First-principles data

At the PBEsol level, the (5 -1 1) face of RuAl (Pm-3m, No. 221) (unreconstructed, vicinal to Al-ended (100), second lowest-energy edge termination in PBEsol at midway chemical potentials, whose least coordinated atom is Al with 4 neighbours, with 1 more Al atom per period than the crystal and its terraces would have) (remark: not checked against measurements) shows a work function of 3.74 eV.